DFT results

We ran r2SCAN shifted to the HSE06 gap on hexagonal NdTa7O19 [P-6c2] (remark: 4f levels left out) and found that its direct optical absorption onset E_onset at 1 μm⁻¹ is 5.00 eV, its theoretical excess of the optical onset over the energy gap is 0.23 eV, its direct optical absorption onset E_onset at 10 μm⁻¹ is 5.27 eV, its direct absorption coefficient at 589 nm is 0.00 per μm and its ideal solar cell efficiency for a 0.5 μm thick absorber with direct absorption only is 0.0 %. We ran r2SCAN shifted to the HSE06 gap on trigonal BaSn(PO4)2 [P-3] and found that its direct optical absorption onset E_onset at 1 μm⁻¹ is 6.61 eV, its theoretical excess of the optical onset over the energy gap is 0.65 eV, its direct optical absorption onset E_onset at 10 μm⁻¹ is 7.12 eV, its direct absorption coefficient at 589 nm is 0.00 per μm and its ideal solar cell efficiency for a 0.5 μm thick absorber with direct absorption only is 0.0 %. When orthorhombic LiBaClF2 [Cmcm] is calculated with r2SCAN shifted to the HSE06 gap, the direct optical absorption onset E_onset at 1 μm⁻¹ is 7.80 eV, the theoretical excess of the optical onset over the energy gap is 0.07 eV, the direct optical absorption onset E_onset at 10 μm⁻¹ is 8.24 eV, the direct absorption coefficient at 589 nm is 0.00 per μm and the ideal solar cell efficiency for a 0.5 μm thick absorber with direct absorption only is 0.0 %. When rhombohedral PbTi(BO3)2 [R-3] is calculated with r2SCAN shifted to the HSE06 gap, the direct optical absorption onset E_onset at 1 μm⁻¹ is 4.17 eV, the theoretical excess of the optical onset over the energy gap is 0.20 eV, the direct optical absorption onset E_onset at 10 μm⁻¹ is 4.25 eV, the direct absorption coefficient at 589 nm is 0.00 per μm and the ideal solar cell efficiency for a 0.5 μm thick absorber with direct absorption only is 0.0 %. When rhombohedral Cs8HBr4Cl3 [R-3m] is calculated with r2SCAN+rVV10 shifted to the HSE06 gap, the direct optical absorption onset E_onset at 1 μm⁻¹ is 4.37 eV, the theoretical excess of the optical onset over the energy gap is 0.27 eV, the direct optical absorption onset E_onset at 10 μm⁻¹ is 5.31 eV, the direct absorption coefficient at 589 nm is 0.00 per μm and the ideal solar cell efficiency for a 0.5 μm thick absorber with direct absorption only is 0.0 %. When monoclinic NaUCl6 [C2/m] is calculated with r2SCAN+rVV10 shifted to the HSE06 gap, the direct optical absorption onset E_onset at 1 μm⁻¹ is 4.78 eV, the theoretical excess of the optical onset over the energy gap is 1.08 eV, the direct optical absorption onset E_onset at 10 μm⁻¹ is 4.87 eV, the direct absorption coefficient at 589 nm is 0.00 per μm and the ideal solar cell efficiency for a 0.5 μm thick absorber with direct absorption only is 0.1 %. When monoclinic C10H11BrO3 [Cc] is calculated with r2SCAN+rVV10 shifted to the HSE06 gap, the direct optical absorption onset E_onset at 1 μm⁻¹ is 4.86 eV, the theoretical excess of the optical onset over the energy gap is 0.02 eV, the direct optical absorption onset E_onset at 10 μm⁻¹ is 4.90 eV, the direct absorption coefficient at 589 nm is 0.00 per μm and the ideal solar cell efficiency for a 0.5 μm thick absorber with direct absorption only is 0.0 %. When orthorhombic Cs2ZnSiSe4 [Fddd] is calculated with r2SCAN+rVV10 shifted to the HSE06 gap, the direct optical absorption onset E_onset at 1 μm⁻¹ is 3.87 eV, the theoretical excess of the optical onset over the energy gap is 0.37 eV, the direct optical absorption onset E_onset at 10 μm⁻¹ is 4.69 eV, the direct absorption coefficient at 589 nm is 0.00 per μm and the ideal solar cell efficiency for a 0.5 μm thick absorber with direct absorption only is 0.2 %. We ran r2SCAN+rVV10 shifted to the HSE06 gap on monoclinic CuC4ONH7Cl [C2/m] and found that its direct optical absorption onset E_onset at 1 μm⁻¹ is 4.37 eV, its theoretical excess of the optical onset over the energy gap is 0.23 eV, its direct optical absorption onset E_onset at 10 μm⁻¹ is 4.64 eV, its direct absorption coefficient at 589 nm is 0.00 per μm and its ideal solar cell efficiency for a 0.5 μm thick absorber with direct absorption only is 0.0 %. When trigonal Na2OsCdH6 [P-3m1] is calculated with r2SCAN shifted to the HSE06 gap, the direct optical absorption onset E_onset at 1 μm⁻¹ is 3.82 eV, the theoretical excess of the optical onset over the energy gap is 0.65 eV, the direct optical absorption onset E_onset at 10 μm⁻¹ is 4.41 eV, the direct absorption coefficient at 589 nm is 0.00 per μm and the ideal solar cell efficiency for a 0.5 μm thick absorber with direct absorption only is 0.3 %. We ran r2SCAN shifted to the HSE06 gap on rhombohedral Rb2Th(BO3)2 [R-3m] and found that its direct optical absorption onset E_onset at 1 μm⁻¹ is 6.92 eV, its theoretical excess of the optical onset over the energy gap is 1.23 eV, its direct optical absorption onset E_onset at 10 μm⁻¹ is 7.19 eV, its direct absorption coefficient at 589 nm is 0.00 per μm and its ideal solar cell efficiency for a 0.5 μm thick absorber with direct absorption only is 0.0 %. When orthorhombic La3NbO7 [Pnma] is calculated with r2SCAN shifted to the HSE06 gap, the direct optical absorption onset E_onset at 1 μm⁻¹ is 4.74 eV, the theoretical excess of the optical onset over the energy gap is 0.26 eV, the direct optical absorption onset E_onset at 10 μm⁻¹ is 5.07 eV, the direct absorption coefficient at 589 nm is 0.00 per μm and the ideal solar cell efficiency for a 0.5 μm thick absorber with direct absorption only is 0.0 %. When tetragonal Rb3Mn2Br2Cl5 [I4/mmm] is calculated with r2SCAN+U+rVV10 shifted to the HSE06 gap, the direct optical absorption onset E_onset at 1 μm⁻¹ is 5.44 eV, the theoretical excess of the optical onset over the energy gap is 0.22 eV, the direct optical absorption onset E_onset at 10 μm⁻¹ is 5.76 eV, the direct absorption coefficient at 589 nm is 0.00 per μm and the ideal solar cell efficiency for a 0.5 μm thick absorber with direct absorption only is 0.0 %. When monoclinic C9H13NO4 [Cc] is calculated with r2SCAN+rVV10 shifted to the HSE06 gap, the direct optical absorption onset E_onset at 1 μm⁻¹ is 4.57 eV, the theoretical excess of the optical onset over the energy gap is 0.25 eV, the direct optical absorption onset E_onset at 10 μm⁻¹ is 4.59 eV, the direct absorption coefficient at 589 nm is 0.00 per μm and the ideal solar cell efficiency for a 0.5 μm thick absorber with direct absorption only is 0.0 %. When orthorhombic NH4Sn(HPO4)F [Pnma] is calculated with r2SCAN+rVV10 shifted to the HSE06 gap, the direct optical absorption onset E_onset at 1 μm⁻¹ is 4.04 eV, the theoretical excess of the optical onset over the energy gap is 0.36 eV, the direct optical absorption onset E_onset at 10 μm⁻¹ is 4.06 eV, the direct absorption coefficient at 589 nm is 0.00 per μm and the ideal solar cell efficiency for a 0.5 μm thick absorber with direct absorption only is 0.0 %. When RbAgRe2O8 [C2/m] is calculated with r2SCAN shifted to the HSE06 gap, the direct optical absorption onset E_onset at 1 μm⁻¹ is 4.30 eV, the theoretical excess of the optical onset over the energy gap is 0.08 eV, the direct optical absorption onset E_onset at 10 μm⁻¹ is 4.66 eV, the direct absorption coefficient at 589 nm is 0.00 per μm and the ideal solar cell efficiency for a 0.5 μm thick absorber with direct absorption only is 0.0 %. We ran r2SCAN+U+rVV10 shifted to the HSE06 gap on triclinic Ni(UO2)2(AsO4)2·12H2O [P-1] and found that its direct optical absorption onset E_onset at 1 μm⁻¹ is 5.14 eV, its theoretical excess of the optical onset over the energy gap is 0.92 eV, its direct optical absorption onset E_onset at 10 μm⁻¹ is 5.67 eV, its direct absorption coefficient at 589 nm is 0.00 per μm and its ideal solar cell efficiency for a 0.5 μm thick absorber with direct absorption only is 0.0 %. When C18H16BrN [P-1] is calculated with r2SCAN+rVV10 shifted to the HSE06 gap, the direct optical absorption onset E_onset at 1 μm⁻¹ is 4.05 eV, the theoretical excess of the optical onset over the energy gap is 0.11 eV, the direct optical absorption onset E_onset at 10 μm⁻¹ is 4.20 eV, the direct absorption coefficient at 589 nm is 0.00 per μm and the ideal solar cell efficiency for a 0.5 μm thick absorber with direct absorption only is 0.0 %. We ran r2SCAN+rVV10 shifted to the HSE06 gap on triclinic C8H11BF4N6O2 [P-1] and found that its direct optical absorption onset E_onset at 1 μm⁻¹ is 4.10 eV, its theoretical excess of the optical onset over the energy gap is 0.03 eV, its direct optical absorption onset E_onset at 10 μm⁻¹ is 4.52 eV, its direct absorption coefficient at 589 nm is 0.00 per μm and its ideal solar cell efficiency for a 0.5 μm thick absorber with direct absorption only is 0.0 %. We ran r2SCAN+U shifted to the HSE06 gap on ErFeO3 [Pnma] (remark: 4f levels left out) and found that its direct optical absorption onset E_onset at 1 μm⁻¹ is 3.73 eV, its theoretical excess of the optical onset over the energy gap is 0.07 eV, its direct optical absorption onset E_onset at 10 μm⁻¹ is 3.94 eV, its direct absorption coefficient at 589 nm is 0.00 per μm and its ideal solar cell efficiency for a 0.5 μm thick absorber with direct absorption only is 0.5 %. We ran r2SCAN shifted to the HSE06 gap on monoclinic CeTiO4 [P2/c] and found that its direct optical absorption onset E_onset at 1 μm⁻¹ is 3.45 eV, its theoretical excess of the optical onset over the energy gap is 0.18 eV, its direct optical absorption onset E_onset at 10 μm⁻¹ is 3.58 eV, its direct absorption coefficient at 589 nm is 0.00 per μm and its ideal solar cell efficiency for a 0.5 μm thick absorber with direct absorption only is 1.4 %. We ran r2SCAN+rVV10 shifted to the HSE06 gap on orthorhombic CsLaZnSe3 [Cmcm] and found that its direct optical absorption onset E_onset at 1 μm⁻¹ is 3.25 eV, its theoretical excess of the optical onset over the energy gap is 0.18 eV, its direct optical absorption onset E_onset at 10 μm⁻¹ is 3.73 eV, its direct absorption coefficient at 589 nm is 0.00 per μm and its ideal solar cell efficiency for a 0.5 μm thick absorber with direct absorption only is 2.7 %. We ran r2SCAN shifted to the HSE06 gap on monoclinic K2W2O7 [P21/c] and found that its direct optical absorption onset E_onset at 1 μm⁻¹ is 4.48 eV, its theoretical excess of the optical onset over the energy gap is 0.66 eV, its direct optical absorption onset E_onset at 10 μm⁻¹ is 4.78 eV, its direct absorption coefficient at 589 nm is 0.00 per μm and its ideal solar cell efficiency for a 0.5 μm thick absorber with direct absorption only is 0.0 %. We ran r2SCAN shifted to the HSE06 gap on orthorhombic Ti3Sn2O10 [Cmm2] and found that its direct optical absorption onset E_onset at 1 μm⁻¹ is 4.09 eV, its theoretical excess of the optical onset over the energy gap is 0.69 eV, its direct optical absorption onset E_onset at 10 μm⁻¹ is 4.55 eV, its direct absorption coefficient at 589 nm is 0.00 per μm and its ideal solar cell efficiency for a 0.5 μm thick absorber with direct absorption only is 0.1 %.